Co substituting for Pd (next to 2 Au and 10 Pd) in Pd7Au (space group Fm-3m) (x_Co = 14.3%) was studied in DFT-PBEsol, where its N(E) within ~0.4 eV of E_F equals 1.384 states/eV per atom and its highest spin moment of any atom equals 2.172 μ_B.